Simulation summary

DD-PBE0 on HSE06 geometries run on wurtzite zinc oxide (space group P63mc, no. 186), Pd at the Zn position (PdZn), charge 0, spin 1, about Cs symmetry, nucleus: Zn with 4 O at 1.96 to 1.98 Å, 3.16 Å from the atom with the most spin, mean of 2 alike finished: ⁶⁷Zn quadrupolar coupling constant CQ = -4.35 MHz, site spin magnetisation (Voronoi-cell integration) = 0.006 electrons